Within r²SCAN, LiMgZrAl in F-43m is found to have a net spin moment of 0.00 μB per atom.